First-principles data

amorphous InGaZnO4 of low density (4.75 g/cm³), Ga atom (bonded to 4 O; 3.32 Å from the defect) at an O vacancy holding two H (charge +2; as one H on metal and a hydroxyl; the missing O was bonded to 1 Ga and 2 Zn; nearest metals Ga at 1.8 Å, Zn at 2.5 Å, Zn at 2.8 Å, In at 3.1 Å and Ga at 3.7 Å)
functional: LAK on r2SCAN geometries
remark: such values missed their lab check; a learned potential made the glass
quadrupole coupling C_Q of ⁷¹Ga: 20.3 MHz